First-principles data

At the r2SCAN+rVV10 level, the band of the bend of CH bonded to three Si (2 modes per cell) at the reacting site after the step PH3(g) → PH2* + H* (at the two atoms of one dimer (bare Si and bare C)) on bare Si(001)-2×1 (cell area 2.4 nm²) (remark: the product may have lower forms) shows a harmonic wavenumber (intensity-weighted mean) of 961 cm-1 and a harmonic wavenumber with D in place of H of 735 cm-1.